Calculated properties

formula	space group	case	theory	remark	result
Al	Fm-3m	Cu migration by the vacancy mechanism, on Al's site, paired with a vacancy of Al	optB86b-vdW on r2SCAN geometries	not checked against measurements	migration barrier (in all three dimensions) 0.51 eV; top of the highest hop in which the guest moves (above the lowest guest-vacancy pair) 0.51 eV; solute-vacancy binding energy (positive if they attract) -0.05 eV
reaction Ru(tmm)(CO)3(g) + 4 H2O(g) → Ru(s) + 7 CO(g) + 7 H2(g)	-	tmm: trimethylenemethane	r2SCAN+rVV10//rev-vdW-DF2	this method missed its lab check, putting depositions too far uphill	electronic reaction energy 9.95 eV; reaction free energy with each gas at 1 bar (200 °C) 2.56 eV; reaction free energy with each gas at 1 bar (300 °C) 1.35 eV; reaction free energy with each gas at 1 bar (400 °C) 0.14 eV